First-principles data

Within r2SCAN+rVV10 shifted to the HSE06 gap, Cs₂LiScSb₂ [Ibam, no. 72] is found to have a refractive index at long wavelengths of 2.60, an electronic permittivity of 6.78, a refractive index at 589 nm of 3.13, a birefringence at long wavelengths of 0.232, a birefringence at 589 nm of 0.382 and an onset of direct absorption at 1 per μm of 1.88 eV.